RPBE//rev-vdW-DF2 predicts that the reaction CHCCHCHCC* → CHCCH* + CHCC* on Si-terminated IrSi(011) (axes b < a < c) (remark: not checked against measurements) has a ΔE of reaction with adsorbates at infinite separation of 1.03 eV. rev-vdW-DF2 predicts that the surface step N2H4* + O* → NH2NH* + OH* on an Mo(110) slab carrying 10.7 preadsorbed O atoms per nm² (slab area 1.12 × 10⁻¹⁴ cm² per cell) (remark: not checked against measurements; the layer has a lower arrangement that the search missed) has a ΔE of reaction with adsorbates at infinite separation of -0.26 eV.